Simulation summary

- Ba2SrRuO6 (R-3): PBEsol+DMFT computed band gap 0.00 eV
- Zn2MgCa3N2Sb2 (#6), keeping the Ca3MgZn2N2As2 lattice: vdW-DF3-opt1 density of states within about 0.2 eV of the Fermi level 0.121 states/eV per atom
- α-ruthenium(III) iodide (#148): rVV10 computed band gap 0.00 eV
- Ti3Si (#223), keeping the V3Si lattice: PBEsol+SOC density of states within about 0.2 eV of the Fermi level 1.102 states/eV per atom
- PdCs2F3Br (#38), ε_biax = -1.5% in the (001) plane: r²SCAN energy relative to the unstrained cell 1.592 meV/atom, mean in-plane stress, positive in tension -0.566 GPa
- IrBaO2 (#63): HSE12s volume 17.0 Å³/atom
- WTiS2Se2 (#164), +1% biaxial strain parallel to (0001), zero out-of-plane strain: rVV10 computed band gap 0.00 eV
- ZnAg2GeSSe3 (#8): r²SCAN mean electron mass 0.09 m_e
- RuMo4Ni (P3m1), at 5 GPa: SOGGA density of states within about 0.2 eV of the Fermi level 0.931 states/eV per atom
- ScAlO3 (R-3c): WC energy of formation -3.27 eV/atom
- TiPt2S6 (R-3), at 6 GPa: PET-OMat-S+D3(BJ) (machine-learned potential) volume 16.5 Å³/atom
- NiAg7 (#12): SevenNet-0 (machine-learned potential) volume 17.1 Å³/atom
- TaSi3C4 (#38): r²SCAN volume 11.4 Å³/atom
- rhombohedral bismuth ferrite (#161), ε_biax = -1% in the (11-20) plane: HSE computed band gap 3.47 eV
- LaPtGa2 (Cmcm): PET-MAD-S 1.6 (machine-learned potential) volume 21.5 Å³/atom
- Al3B3N5Sb (#8), pressurized to 2.5 GPa: r²SCAN+D3(BJ) volume 13.1 Å³/atom